{"compound": "K4 Mn1 O14 V4 Zn1", "space_group": "P4̄", "method": "r²SCAN+U", "cell volume per atom [Å^3/atom]": 17}
{"compound": "Ga2 Hg1 Te2", "space_group": "P6̄m2", "method": "r²SCAN+rVV10", "cell volume per atom [Å^3/atom]": 31}